Simulation summary

| crystal | symmetry | system | experiment | functional | energy of formation [eV per atom] |
|---|---|---|---|---|---|
| Ca3Pd2Zn9 intermetallic | Immm | - | - | r²SCAN | -0.40 |
| scandium tin oxide (Sc2SnO5) | P-1 | - | - | r²SCAN+rVV10 | -3.12 |
| CaMnGeO5 | C2/c | - | - | r²SCAN | -2.35 |
| scandium gallium titanium oxide (ScGaTiO5) | P21/c | - | - | r²SCAN+U | -3.11 |
| cubic Cu2O(SeO3) | - | - | - | r²SCAN+rVV10 | -0.81 |
| Cu3Si3B2 | P-1 | - | - | r²SCAN | 0.07 |
| LiSr2IO6 | I4/m | - | - | r²SCAN | -2.03 |
| Cm2AgAl | Fm-3m | - | - | r²SCAN | -0.24 |
| GeTaWS7 | P1 | - | - | r²SCAN+rVV10 | -0.72 |
| manganese iron osmium oxide (Mn2FeOsO6) | R3 | - | - | r²SCAN+U | -1.70 |
| V2O5 | Pnma | - | V2O5 (Pmmn): formation enthalpy -1600 kJ/mol (298 K) | r²SCAN+U+rVV10 | -2.25 |
| BeGeW2Te6 | P-1 | - | - | r²SCAN+rVV10 | -0.14 |
| manganese aluminum germanide (Mn2AlGe2) | Cmmm | - | - | r²SCAN | -0.13 |
| manganese iron indium oxide (MnFe3In4O12) | P63/mmc | - | - | r²SCAN+U | -1.85 |
| YCoCH | P42/mmc | - | - | r²SCAN | -0.35 |
| Co2GeO5 | C2 | no spin | - | r²SCAN+U | -1.41 |
| La2Co4Al intermetallic | P-6m2 | - | - | r²SCAN | -0.03 |
| zirconium tantalum gallium silicide (Zr3Ta2Ga2Si) | Cmcm | - | - | r²SCAN | -0.66 |
| titanium silver germanide (Ti3Ag2Ge3) | C2/m | - | - | r²SCAN | -0.43 |
| Pt2O2(SeO3) | P21/m | - | - | r²SCAN+rVV10 | -0.62 |
| ZrZnBi2 intermetallic | P6mm | - | - | r²SCAN+rVV10 | 0.03 |
| PtSnO4(CO2) | Pmn21 | - | - | r²SCAN+rVV10 | -1.29 |
| GdBi3O6 | I-42m | - | - | r²SCAN+rVV10 | -1.96 |
| manganese oxide (Mn5O8) | R-3 | - | - | HSE06 | -1.80 |
| silver tantalum sulfide (AgTaS3) | Cc | - | - | r²SCAN | -0.81 |
| lanthanum vanadium oxide (La3V4O12) | P21/m | - | - | r²SCAN | -3.16 |
| CuFePtCr2Te4 | P3m1 | - | - | r²SCAN | -0.17 |
| aluminum molybdenum telluride (Al2MoTe4) | C2/m | - | - | r²SCAN+rVV10 | -0.39 |
| thulium manganese boride (TmMnB4) | Pbam | - | - | r²SCAN | -0.70 |
| molybdenum oxide (Mo2O3) | Pbca | - | - | r²SCAN+U | -1.92 |
| mercury gallium sulfide (HgGa2S2) | Pnnm | - | - | r²SCAN+rVV10 | -0.60 |
| ZrC2N4 | R3c | - | - | r²SCAN+rVV10 | -0.61 |